First-principles data

- Ti3CuAl2 [#156]: DFT (PBEsol) bulk modulus 111 GPa
- CuBS2 [I-42d]: DFT (PBEsol) bulk modulus 127 GPa
- ZrSn2S5Se [P3m1]: rVV10 bulk modulus 37 GPa
- Lu2IrNi3 [#166]: DFT (PBEsol) bulk modulus 168 GPa
- TaTiNb4Si4 [#83]: PET-OMat-S (machine-learned potential) bulk modulus 185 GPa
- OsPdAs [F-43m]: HSE06 hybrid DFT bulk modulus 225 GPa
- Mg2CdHgTe4 [#82]: BEEF-vdW bulk modulus 32 GPa
- In5PSb4 [#160]: DFT (PBEsol) bulk modulus 46 GPa
- LuGaSe2 [R-3m]: DFT (PBEsol) bulk modulus 44 GPa
- ScRhPtPd [#47]: MACE-MPA-0 (machine-learned potential) bulk modulus 159 GPa
- Hg5S2Se3 [#44]: DFT (PBEsol) bulk modulus 54 GPa
- V4AgCuC2 [#187]: DFT (PBEsol) bulk modulus 183 GPa
- SrGa3Si [#107]: DFT (PBEsol) bulk modulus 62 GPa
- PdAuNi2Sn8 [#139]: HSE06 hybrid DFT bulk modulus 88 GPa
- MgCdPbSiPAs3 [P1]: DFT (PBEsol) bulk modulus 57 GPa
- ReFe2In [#225]: DFT-LDA bulk modulus 257 GPa
- MgRhPtAu [#47]: HSE06 hybrid DFT bulk modulus 169 GPa
- CsRb3K2As2 [#156]: PET-OMAD-S (machine-learned potential) bulk modulus 13 GPa
- Ca2VO3 [#12]: MACE-MPA-0 (machine-learned potential) bulk modulus 124 GPa
- Na2Al2S3Se [#5]: MACE-MPA-0+D3(BJ) (machine-learned potential) bulk modulus 37 GPa
- Mg2AgGaTe4 [#121]: PET-OMAD-S (machine-learned potential) bulk modulus 39 GPa
- CsIn2NbTe4 [I-42m]: DFT (PBEsol) bulk modulus 17 GPa
- Ge2IBr3 [#164]: rVV10 bulk modulus 20 GPa
- KRbSe [F-43m]: BEEF-vdW bulk modulus 14 GPa
- Sr2Ga2Al2TeS7 [#8]: PET-MAD-S 1.6 (machine-learned potential) bulk modulus 36 GPa
- RbLiHfF6 [P312]: PET-MAD-S 1.6 (machine-learned potential) bulk modulus 29 GPa
- HfPdGe [F-43m]: SevenNet-0+D3(BJ) (machine-learned potential) bulk modulus 142 GPa
- YRhH6 [#166]: DFT (PBEsol) bulk modulus 84 GPa
- In2SbTe [P4/mmm]: HSE06 hybrid DFT bulk modulus 53 GPa
- YAsS2 [Cm]: r2SCAN meta-GGA bulk modulus 27 GPa
- SrAlF6 [#225]: SevenNet-l3i5 (machine-learned potential) bulk modulus 54 GPa
- Mg2Si2P3As [#5]: r2SCAN meta-GGA bulk modulus 76 GPa